First-principles data

Formula; Symmetry; Case; Method; Remark; Result
ordered In0.5Al0.5P; P-4m2, No. 115; carbon-for-indium substitution, atoms exchanged with reservoirs of the pure elements; HSE06 hybrid DFT; not checked against measurements; "formation energy with Fermi level in mid gap 4.79 eV; most stable charge with Fermi level in mid gap 1 e; formation energy with Fermi level at valence band top (charge +1) 3.66 eV; formation energy with Fermi level at valence band top (charge 0) 5.06 eV; formation energy with Fermi level at valence band top (charge -1) 6.57 eV"
anatase TiO2; I41/amd; Co on Ti's site, with the pure elements as reservoirs; rev-vdW-DF2 with HSE06 band edges; not checked against measurements; "formation energy with Fermi level in mid gap 7.59 eV; most stable charge with Fermi level in mid gap -1 e"
orthorhombic Sb2Se3; Pnma; interstitial Mo, with the pure elements as reservoirs; HSE06 hybrid DFT; "a lower state may be missing; a hybrid suits this metal reservoir poorly; not checked against measurements"; "formation energy with Fermi level in mid gap 0.60 eV; most stable charge with Fermi level in mid gap 3 e; formation energy with Fermi level at valence band top (charge +5) -1.99 eV; formation energy with Fermi level at valence band top (charge +3) -1.56 eV; formation energy with Fermi level at valence band top (charge -2) 3.75 eV; formation energy with Fermi level at valence band top (charge -3) 5.01 eV"
Al2SbAs; P-4m2; N on As's site, an ordered alloy, with the pure elements as reservoirs; HSE06 hybrid DFT; not checked against measurements; "formation energy with Fermi level in mid gap 0.89 eV; most stable charge with Fermi level in mid gap 0.00 e; formation energy with Fermi level at valence band top (charge 0) 0.89 eV"
Ga7AlAs8; F-43m; interstitial C, an ordered alloy, with the pure elements as reservoirs; r2SCAN with HSE06 band edges; "a lower state may be missing; not checked against measurements"; "formation energy with Fermi level in mid gap 4.62 eV; most stable charge with Fermi level in mid gap 0.00 e"
ordered Mg0.125Zn0.875Se; F-43m, No. 216; carbon-for-selenium substitution, ordered alloy, 16e site, 3 Zn + 1 Mg neighbours at a mean 2.47 Å, pure elements as reservoirs; HSE06 hybrid DFT; not checked against measurements; "formation energy with Fermi level in mid gap 5.75 eV; most stable charge with Fermi level in mid gap -1 e; formation energy with Fermi level at valence band top (charge +2) 5.79 eV; formation energy with Fermi level at valence band top (charge +1) 5.97 eV; formation energy with Fermi level at valence band top (charge 0) 6.43 eV; formation energy with Fermi level at valence band top (charge -1) 7.00 eV"
zinc blende ZnS; -; indium-for-zinc substitution, atoms exchanged with reservoirs of the pure elements; HSE06 hybrid DFT; "a lower state may be missing; not checked against measurements"; "formation energy with Fermi level in mid gap 0.90 eV; most stable charge with Fermi level in mid gap 1 e; formation energy with Fermi level at valence band top (charge +1) -0.79 eV; formation energy with Fermi level at valence band top (charge 0) 2.41 eV; formation energy with Fermi level at valence band top (charge -1) 5.66 eV"
ordered Mg0.5Zn0.5Se; P-4m2, No. 115; silver in an interstitial position, ordered structure, atoms exchanged with the bulk elements; r2SCAN+rVV10 with HSE06 band edges; "a lower state may be missing; not checked against measurements"; "formation energy with Fermi level in mid gap 1.33 eV; most stable charge with Fermi level in mid gap 1 e"
ordered Hf0.5Zr0.5O2; Cmmm, No. 65; scandium-for-zirconium substitution, atoms exchanged with reservoirs of the pure elements; HSE06 hybrid DFT; "a hybrid suits this metal reservoir poorly; not checked against measurements"; "formation energy with Fermi level in mid gap 0.60 eV; most stable charge with Fermi level in mid gap -1 e; formation energy with Fermi level at valence band top (charge +1) 2.35 eV; formation energy with Fermi level at valence band top (charge -1) 3.28 eV"
cubic La2O3; Ia-3; F on O's site, with the pure elements as reservoirs; r2SCAN with HSE06 band edges; not checked against measurements; "formation energy with Fermi level in mid gap -1.57 eV; most stable charge with Fermi level in mid gap 1 e"
rhombohedral LaAlO3; R-3c; Mo on Al's site, with the pure elements as reservoirs; rev-vdW-DF2 with HSE06 band edges; not checked against measurements; "formation energy with Fermi level in mid gap 4.23 eV; most stable charge with Fermi level in mid gap 2 e"
Al7BN8; Cm, No. 8; selenium-for-nitrogen substitution, ordered alloy, Wyckoff position 2a, neighbors: 1 B + 3 Al, mean distance 1.83 Å, elemental reservoirs; HSE06 hybrid DFT; "a lower state may be missing; not checked against measurements"; "formation energy with Fermi level in mid gap 3.25 eV; most stable charge with Fermi level in mid gap 1 e; formation energy with Fermi level at valence band top (charge +1) 0.73 eV"